Calculated properties

r2SCAN+rVV10 gives a neutral Cd monovacancy in ZnCdMg2S4 (I-42m) (Cd-rich) a ΔE_f of 4.78 eV.
r²SCAN gives a neutral Cd monovacancy in Cd2HgO3 (Immm) (Cd-rich) a ΔE_f of 4.00 eV.